With DFT-PBEsol, we obtain for the (110) surface of Fe3NiB2 (Fmm2) (7.2 Å film) an average nearest-neighbour interatomic distance of 2.029 Å, a slab thickness between the outermost nuclei of 6.357 Å and a minimum nearest-neighbour distance of 1.905 Å.
With DFT-PBE, we obtain for the (100) surface of Ti2SiGe (C2/m) (8.7 Å film) a workfunction of 3.71 eV.
Calculations on Co6ZrSi5Ge (P6mm) with r2SCAN+rVV10 (remark: doubtful: it includes the strain energy of another functional's geometry) yield a mixing enthalpy with respect to P6/mmm ZrCo6Ge6 and P6/mmm ZrCo6Si6 of -8.074 meV per atom.
Calculations on a freestanding sheet of vanadium diselenide (P-3m1) (2 layers) with DFT-r2SCAN (remark: not the ground state) yield a total magnetic moment per atom of 0.34 μ_B/atom.
With DFT-PBEsol, we obtain for SrFe2As2 (I4/mmm) (remark: doubtful: it includes the strain energy of another functional's geometry) a formation energy from the elements of -0.58 eV atom⁻¹.
Calculations on Hg substituting for Cd (site 3 of 4) in Cd6Se5Te (R3) (1 in 12) with DFT (LDA) yield an a-axis lattice constant of 7.465 Å, a length of lattice vector c of 21.14 Å, a ⟨dNN⟩ (dopant site, 4-fold coordination) of 2.674 Å and an atomic volume change ΔΩ/Ω0 of 0.199 %.
With PET-MAD-S 1.6 (machine-learned potential), we obtain for ordered Hf0.5Ti0.5C (P4/mmm) an elastic modulus C44 of 160.0 GPa, a Poisson's ratio νH in the Hill approximation of 0.186, a polycrystalline longitudinal elastic wave velocity vl of 7.093 km s⁻¹, a polycrystalline transverse sound velocity of 4.406 km s⁻¹ and a Debye temperature from elastic wave velocities of 641.9 K.
Calculations on the P_O defect (site 2 of 4) in hafnium zirconium titanium oxide HfZrTi2O8 (Cmm2) (3.12% P) with DFT-PBEsol yield a theoretical largest energy gap near the Fermi level of 0.644 eV and a theoretical energy gap between occupied and unoccupied states of 0.547 eV.
Calculations on a (001)-oriented surface of CaAg intermetallic (Cmcm) (4.7 Å film) with r2SCAN+rVV10 yield a workfunction of 3.25 eV.
Calculations on the (001) surface of TiAl4 (Immm) (7.0 Å film) with PET-OMat-S (machine-learned potential) yield an E_surf of 1.43 J m⁻².
With DFT-PBE, we obtain for the Ga_Al defect in AlCu intermetallic (R-3m) (1 in 16) an electronic density of states near the Fermi level (within about 0.4 eV) of 0.310 states/eV per atom.
With DFT (LDA), we obtain for the neutral Va_Ga defect in gallium nitride (P63mc) (under +4.5% of biaxial strain in the (0001) plane, 36-atom cell, N-rich) (remark: doubtful: it includes the strain energy of another functional's geometry) a formation enthalpy of 6.31 eV.